GLLB-SC run on ε-InSe, two-dimensional crystal, 2L finished: hole effective mass (harmonic mean over directions) = 3.072 m_e
HSE06 run on InS in Pnnm finished: calculated largest Eg near the Fermi energy = 2.191 eV, calculated electronic gap between occupied and empty levels = 2.191 eV; vs experiment: band gap = 1.9 eV (orthorhombic)
HSE06 run on La-Pt-Cu-In compound La3Pt2CuIn3 in P31m, trigonal, Gd-on-La substitution, site fraction 1/9 finished: D(E) averaged from about 0.4 eV below to about 0.4 eV above EF = 0.432 states/eV per atom, spin polarization P close to the Fermi level = -0.97 %, net spin magnetic moment per cell = 7.153 Bohr magnetons, largest atomic spin magnetic moment = 7.129 Bohr magnetons
r2SCAN+SOC run on La-Au-Ag-Al compound La2Au3AgAl4 in C222, orthorhombic, Sn-on-Al substitution (site 2 of 3), site fraction 1/12 finished: D(E) averaged from about 0.4 eV below to about 0.4 eV above EF = 0.473 states/eV per atom
r2SCAN run on zirconium tantalum silicide Zr2Ta3Si4 in P21/c, monoclinic finished: density = 9.366 g/cc, average nearest-neighbor distance = 2.564 Å, lattice parameter along the a axis = 6.856 Å, b lattice parameter = 6.850 Å, cell length c = 6.699 Å, conventional unit-cell parameter β = 109.2 deg
HSE12 run on SrCa2Zn2Ga2 in R-3m, (11-20) surface, 6.7 Å film (remark: doubtful: it includes the strain energy of another functional's geometry) finished: surface energy γ = 0.9 J m⁻²
PBEsol run on Ta-Mn-Ru-Ga compound TaMnRuGa in F-43m, cubic, neutral Ru on the Ta site, 32 atoms per supercell, pure elements as reference finished: formation enthalpy = 1.8 eV
HSE06 run on Sn2STe in Pmc21, Sb substituting for Te, 1 in 8 finished: calculated electronic gap between occupied and empty levels = 0.000 eV
PBEsol run on SrAuP in I-4m2, (100) surface, 8.6 Å film finished: D(E) averaged from about 0.2 eV below to about 0.2 eV above EF = 0.428 states/eV per atom
PBEsol run on silver manganese oxide AgMnO2 in C2/m, monoclinic, (010)-oriented surface, thickness t = 8.6 Å (remark: not the ground state) finished: D(E) averaged from about 0.2 eV below to about 0.2 eV above EF = 0.276 states/eV per atom, spin polarization P close to the Fermi level = 86.95 %, largest atomic spin magnetic moment = 3.407 Bohr magnetons
sX-LDA run on zirconium boride ZrB12 in Fm-3m, cubic, (001)-oriented surface, thickness t = 11.0 Å finished: D(E) averaged from about 0.2 eV below to about 0.2 eV above EF = 0.130 states/eV per atom
mBEEF run on Ir2ZnGa in Fm-3m, Sn substituting for Ga, 1 in 8 (remark: doubtful) finished: D(E) averaged from about 0.4 eV below to about 0.4 eV above EF = 0.269 states/eV per atom
HSE06 run on Pd-Zn-Al compound Pd2Zn3Al2 in C2/m, monoclinic, (001)-oriented surface, thickness t = 12.6 Å finished: calculated bandgap = 0.0 eV
rMGGAC run on gallium aluminum phosphide GaAl2P3 in Cmc21, orthorhombic, (010)-oriented surface, thickness t = 10.0 Å (remark: doubtful: the run may have ended in a false, metastable or unconverged electronic or spin state) finished: valence band maximum below the vacuum level = 6.1 eV
r2SCAN run on Ir-Ga-Al compound Ir5GaAl4 in P4/mmm, tetragonal, neutral vacant Al site (site 2 of 2), 40-atom simulation cell finished: mean outward relaxation of the nearest neighbours around the defect = -0.016 Å, maximum displacement of a host atom from its unrelaxed position = 0.116 Å
PET-OMAD-S (machine-learned potential) run on Hf-Ta-Au compound HfTaAu in P4/nmm, tetragonal finished: volume = 18 Å^3/atom